Computed values

r2SCAN+rVV10 predicts that a surface Al atom (bonded to 3 O, and to O of the adsorbate; 0.4 Å above the adsorbate-free surface's top heavy atom) beside intact adsorbed AlMe2(OiPr) on pristine (0001) facet of α-phase Al<sub>2</sub>O<sub>3</sub> (at a coverage of 0.73/nm²) (remark: at best metastable, as a reacted form is lower) has a shortest Al-O bond distance of 1.72 Å, a maximum Al–O bond length of 1.79 Å and an Al–O(ads) bond length of 1.86 Å.